[r²SCAN+rVV10] tantalum triselenide (TaSe3) (space group P2_1/m): spin polarisation of the current, negative for the minority spin = 0.0 %, root-mean-square Fermi velocity = 2.42 10⁵ m/s, lowest plasma frequency of any direction = 0.65 eV, resistivity times mean free path = 115.9 10⁻¹⁶ Ω m², resistivity times mean free path, along the best axis = 63.6 10⁻¹⁶ Ω m², resistivity times mean free path, along the worst axis = 225.0 10⁻¹⁶ Ω m²
[r²SCAN, averaged at 300 K] BeSrO2 (space group Cmce): mean hole mass = 1.93 mₑ
[r²SCAN+rVV10] Au3KCs2Sb2 (space group R-3m): volume = 34.9 Å³/atom
[r2SCAN meta-GGA] caesium molybdate (Cs2MoO4) (space group Pnma): density = 3.73 g/cm³, cohesive energy = 4.88 eV/atom; vs observed: density 4.38 g/cm³ (orthorhombic, 298 K)